Calculated properties

Task: estimate the r²SCAN+rVV10 result for Lu3Ir2Si3 (Cmcm).
Answer: spin polarisation of the current, negative for the minority spin 0.0 %, root-mean-square Fermi velocity 2.94 10⁵ m/s, lowest plasma frequency of any direction 1.64 eV, resistivity times mean free path 30.2 10⁻¹⁶ Ω m², resistivity times mean free path, along the best axis 20.3 10⁻¹⁶ Ω m² and resistivity times mean free path, along the worst axis 49.1 10⁻¹⁶ Ω m²